Simulation summary

PBEsol predicts that the (112) surface of YCu2Si2 (I4/mmm) has a work function Φ of 4.43 eV.
r²SCAN gives the (100) surface of Ta5Nb4Ni28 (P21/m) a work function Φ of 4.69 eV.
r²SCAN predicts that the (110) facet of Li-Mn-Cu-Al compound LiMnCuAl (F-43m, No. 216) has a work function Φ of 3.76 eV.
r²SCAN predicts that the (10-14) surface of Nb2CH (R-3m) has a work function Φ of 3.72 eV.
r²SCAN predicts that the (11-20) facet of Sr-Au-Zn compound SrAu4Zn (P-6m2, No. 187) has a work function Φ of 4.21 eV.
r²SCAN gives the (211) facet of cubic SrVO3 (Pm-3m, No. 221) a work function Φ of 3.89 eV.
r²SCAN gives the (131) facet of niobium technetium boride NbTcB3 (Cmcm, No. 63) a work function Φ of 4.68 eV.
r²SCAN gives the (110) surface of Ta2NbRe2 (I4/mmm) a work function Φ of 4.65 eV.
r²SCAN gives the (10-10) facet of Ti-W compound TiW3 (R-3m, No. 166) a work function Φ of 4.09 eV.
r²SCAN predicts that the (010) facet of Ra-Pb compound RaPb (Cmcm, No. 63) has a work function Φ of 1.95 eV.
r²SCAN gives the (110) facet of Y-Zr-Pd compound YZrPd6 (Fm-3m, No. 225) a work function Φ of 3.98 eV.
r2SCAN+rVV10 predicts that the (01-12) facet of Sn3SbTe2 (P-3m1, No. 164) has a work function Φ of 4.55 eV.
r2SCAN+rVV10 gives the (201) facet of copper platinum oxide CuPt3O4 (Cmmm, No. 65) a work function Φ of 5.53 eV.
r²SCAN gives the (01-18) facet of tin germanide SnGe (R-3m, No. 166) a work function Φ of 4.46 eV.
r²SCAN gives the (01-12) facet of iridium aluminum silicide IrAlSi6 (R-3m, No. 166) a work function Φ of 4.59 eV.
r²SCAN gives the (010) surface of Zr8Re (C2/m) a work function Φ of 4.07 eV.
PBEsol gives the (10-12) facet of MAX-phase Ti2GaN a work function Φ of 3.56 eV.
r²SCAN gives the (10-17) facet of lithium silver fluoride Li3Ag2F4 (R-3m, No. 166) a work function Φ of 4.94 eV.
r²SCAN gives the (30-32) facet of cobalt beryllium boride Co3Be4B2 (P-62m, No. 189) (no spin) a work function Φ of 4.91 eV.
r²SCAN predicts that the (10-13) facet of scandium beryllium silicide ScBeSi (P6_3/mmc, No. 194) has a work function Φ of 3.89 eV.
r²SCAN gives the (010) facet of rhodium silicide Rh5Si3 (Pbam, No. 55) a work function Φ of 4.31 eV.
r²SCAN gives the (011) facet of magnesium rhenium carbide Mg2ReC2 (Pnma, No. 62) a work function Φ of 3.42 eV.
r2SCAN+rVV10 predicts that the (001) facet of barium arsenide Ba3As (C2/m, No. 12) has a work function Φ of 3.00 eV.
r2SCAN+rVV10 gives the (107) facet of yttrium dibromide (I4/mmm, No. 139) a work function Φ of 3.40 eV.